## cotunnite HfO2 (Pnma, no. 62)
GGA-PBE results
first-shell Hf bond distance (max.): 2.272 Å

## ordered Hf0.5Ti0.5N (Pmmn, no. 59), -1.5% (001) biaxial strain
GGA-PBE results
first-shell Hf bond distance (max.): 2.261 Å
strain perpendicular to the (001) plane: 0.973 %

## ordered Zr0.75Hf0.25O2 (Pmm2, no. 25), +0.75% axial strain in the [100] direction
GGA-PBEsol results
first-shell Hf bond distance (max.): 2.068 Å
avg. transverse strain ε_T: -0.249 %

## TiHf2NbO8 (Cmmm, no. 65), +1.6% (001) biaxial strain
GGA-PBEsol results
first-shell Hf bond distance (max.): 2.111 Å
strain perpendicular to the (001) plane: -1.084 %

## Hf3ScTi4Si8 (Pm, no. 6), +2.4% (001) biaxial strain
GGA-PBEsol results
first-shell Hf bond distance (max.): 2.878 Å
strain perpendicular to the (001) plane: -1.264 %

## Hf2WVO8 (Cmmm)
r²SCAN results
first-shell Hf bond distance (max.): 2.118 Å